When LaPdSb in F-43m is calculated with r²SCAN, the shear modulus is 35 GPa and the Young's modulus is 92 GPa.